At the r²SCAN level, a neutral In-on-Sc antisite defect in In₅Hf₄Sc (P4/mmm, #123) (40-atom cell) shows a density of states N(E) averaged over approximately EF ± 0.4 eV of 0.561 states/eV per atom.
At the r2SCAN+D3(BJ) level, Cr₂Ta₂O₁₁ (R3̄m, #166) shows a mean atomic volume of 14.2 Å³ per atom.
At the SevenNet-l3i5 (machine-learned potential) level, the (100) facet of ordered GaAs₀.₆Sb₀.₄ (I4̄m2, #119) (8.3 Å film) shows a γ_surf of 0.47 J/m².
According to HSE06, AlTi₂ (P6₃/mmc, #194) has a density of states N(E) averaged over approximately EF ± 0.2 eV of 0.750 states/eV per atom.
At the HSE06 level, Mg-site Pb in Rh₂Mg (Fd3̄m, #227) (12.5% Pb) shows a density of states N(E) averaged over approximately EF ± 0.4 eV of 0.622 states/eV per atom.
At the r²SCAN level, In₃Sc₂YN₆ (Cm, #8) shows an a-axis lattice constant of 17.07 Å, a lattice parameter b of 3.299 Å, a c-axis length of 5.686 Å and an angle between the a and c axes of the conventional cell of 108.9 deg.
At the r²SCAN level, a neutral Pt vacancy in NiPtCo₄ (P6/mmm, #191) (36-atom cell) (remark: doubtful: a reported test of magnetic order or of stability may not show what is said of it) shows an avg. 1NN radial relaxation around the defect (+ outward, − inward) of -0.087 Å and a maximum change in position of a host atom of 0.481 Å.
According to MGGAC, the (100) facet of Al₂Ga₂Ca (P4/nmm, #129) (8.6 Å film) has a density of states N(E) averaged over approximately EF ± 0.2 eV of 0.341 states/eV per atom.
According to MACE-MPA-0 (machine-learned potential), neutral Cu at an interstitial site in Sn₅Ge₇ (P3m1, #156) (36-atom cell, Sn-rich) has a formation energy of 0.88 eV.
At the r2SCAN+rVV10 level, the (110) surface of Ti3MoNi2 (P4/mmm) (6.6 Å film) (remark: doubtful: it includes the strain energy of another functional's geometry) shows a γ_surf of 2.41 J/m².
According to BEEF-vdW, Co-site Mn in CoIrMo₂ (P4/mmm, #123) (1 in 8) has a density of states N(E) averaged over approximately EF ± 0.4 eV of 0.824 states/eV per atom.
At the MACE-MPA-0 (machine-learned potential) level, MnFeCo3Pd3 (C2/m) shows a G_Hill of 75.65 GPa, an E_VRH of 196.3 GPa, a maximum zone-centre vibrational frequency of the computational cell of 243.3 1/cm, a VRH Poisson's ratio of 0.298, a polycrystalline longitudinal elastic wave velocity vl of 5.273 km s⁻¹ and a speed of sound (shear waves, polycrystal) of 2.830 km s⁻¹.